Computed values

When a sheet of PtSe2 (two layers, parallel, Se over Pt) is calculated with PBE+D3(BJ), the ionization energy is 5.15 eV.

When a two-dimensional crystal of BiSbTe3 (bilayer, parallel stacking, Te above subsurface Te) is calculated with LDA (remark: doubtful), the ionization energy is 5.12 eV.

When a two-dimensional crystal of indium gallium sulfide (InGaS2) (parallel bilayer, S-on-Ga stacking) is calculated with r2SCAN+D4 (remark: doubtful), the ionization energy is 5.98 eV.

We ran rev-vdW-DF2 on a two-dimensional crystal of cobalt chloride (CoCl2) (parallel bilayer, Cl-on-Co stacking) and found that its ionization energy is 6.39 eV.

When a two-dimensional crystal of indium sulfide (InS) (bilayer, 180° twist, S above a hollow site) is calculated with PBE+D3, the ionization energy is 6.08 eV.

When a two-dimensional crystal of cadmium indium aluminum sulfide (CdInAlS4) (2L, θ = 180°, S aligned over a deeper S atom) is calculated with RPBE+D3 (remark: doubtful), the ionization energy is 4.99 eV.

We ran r2SCAN+D3(BJ) on a sheet of Bi2Te3 (two layers, turned 180°, Te over Te) and found that its ionization energy is 5.32 eV.

When a two-dimensional crystal of GeSc2Se2Te2 (180°-twisted bilayer, Se-on-Se stacking) is calculated with rev-vdW-DF2 (remark: doubtful), the ionization energy is 5.38 eV.

We ran rev-vdW-DF2 on a two-dimensional crystal of molybdenum telluride (MoTe2) (parallel-stacked bilayer with Te in the hollow position) (remark: doubtful) and found that its ionization energy is 4.98 eV.

When a two-dimensional crystal of AsSbSe2Te (2L, θ = 180°, Se atop As) is calculated with PBE+D3(BJ) (remark: doubtful), the ionization energy is 5.27 eV.

When a two-dimensional crystal of tin sulfide (SnS2) (2L, θ = 180°, S aligned over a deeper S atom) is calculated with PBE+D3(BJ), the ionization energy is 6.72 eV.

When a two-dimensional crystal of WSTe (parallel bilayer, S-on-Te stacking) is calculated with r2SCAN (remark: doubtful), the ionization energy is 3.14 eV.

When a two-dimensional crystal of tungsten telluride (WTe2) (parallel bilayer, Te-on-W stacking) is calculated with WC (remark: doubtful), the ionization energy is 4.76 eV.

We ran PBEsol on a two-dimensional crystal of SnSiCS (180°-twisted bilayer, Sn-on-Sn stacking) (remark: doubtful) and found that its ionization energy is 3.83 eV.

We ran PBE+D3(BJ) on a two-dimensional crystal of Al2SeS (parallel-stacked bilayer with Se in the hollow position) (remark: doubtful) and found that its ionization energy is 5.87 eV.

We ran rVV10 on a two-dimensional crystal of WSeTe (2L, θ = 180°, Te atop W) (remark: doubtful) and found that its ionization energy is 5.46 eV.

We ran PBE+D3(BJ) on a two-dimensional crystal of gallium telluride (GaTe) (two monolayers in the same orientation, tellurium above tellurium) and found that its ionization energy is 5.05 eV.

We ran r2SCAN+D3(BJ) on a two-dimensional crystal of BiSbS3 (parallel bilayer, S-on-Bi stacking) (remark: doubtful) and found that its ionization energy is 6.14 eV.

When a two-dimensional crystal of gallium selenide (GaSe) (2L, θ = 180°, Se atop Ga) is calculated with PBE+D3(BJ), the ionization energy is 5.49 eV.

When a sheet of CdBr2 (two layers, turned 180°, Br over Br) is calculated with r2SCAN+D3(BJ), the ionization energy is 7.58 eV.

When a two-dimensional crystal of indium selenide (InSe) (180°-twisted bilayer, Se-on-Se stacking) is calculated with HSE06@PBE, the ionization energy is 6.12 eV.

We ran HSE06 on a two-dimensional crystal of PtSSe (parallel bilayer, Se-on-S stacking) (remark: doubtful) and found that its ionization energy is 6.86 eV.

When a two-dimensional crystal of InGaSeTe (parallel-stacked bilayer with Se in the hollow position) is calculated with PBE0@PBE (remark: doubtful), the ionization energy is 5.51 eV.

We ran LDA on a two-dimensional crystal of hafnium selenide (HfSe2) (two monolayers in the same orientation, selenium above selenium) and found that its ionization energy is 6.44 eV.

We ran rev-vdW-DF2 on a sheet of GeBiSbTe4 (two layers, turned 180°, Te over a deeper Te) (remark: doubtful) and found that its ionization energy is 5.38 eV.

We ran HSE06 on a two-dimensional crystal of MoSeTe (2L, θ = 180°, Se atop Mo) (remark: doubtful) and found that its ionization energy is 4.49 eV.

We ran PBE+D3(BJ) on a sheet of SbGaSe2S (two layers, parallel, Se over Se) (remark: doubtful) and found that its ionization energy is 5.34 eV.

When a sheet of GaS is calculated with HSE06+D3(BJ), the ionization energy is 6.86 eV.

When a two-dimensional crystal of Bi2SeTe2 (parallel bilayer, Te-on-Bi stacking) is calculated with rev-vdW-DF2 (remark: doubtful), the ionization energy is 5.94 eV.

When a two-dimensional crystal of molybdenum sulfide (MoS2) (180°-twisted bilayer, S-on-S stacking) is calculated with MS2, the ionization energy is 5.88 eV.

When a two-dimensional crystal of ScSbSeTe2 (bilayer, one layer rotated by 180°, Se over deeper-lying Te) is calculated with PBE+D3(BJ) (remark: doubtful), the ionization energy is 5.62 eV.

When a two-dimensional crystal of molybdenum selenide (MoSe2) (180°-twisted bilayer, Se-on-Se stacking) is calculated with HSE06, the ionization energy is 5.73 eV.